F–Ti pair in HfO2 with F on a 3-fold site for Δμ(O) = −4.5 eV by our DFT code (r²SCAN, Freysoldt) (remark: Fermi level 2 eV below the conduction edge) -> formation energy -1.47 eV
threefold vacancy beside Al in ZrO2 at Δμ(O) = −4 eV by VASP (PBEsol, Makov-Payne) (remark: Fermi level 2 eV below the conduction edge) -> formation energy 1.28 eV